We ran PBEsol on the Ta impurity at a coherent Rh(111)–Ru(0001) interface (0.75 nm² of interface per solute atom, supercell with 1:1 surface cells, rotation angle 0°, in-plane strains in Ru of -0.6% and -0.6%) (remark: not checked against measurements; an idealized interface, with no sites tried inside the Ru) and found that its solute segregation energy to the lowest-energy site from a substitutional site in bulk Rh (negative if bound) is 0.15 eV.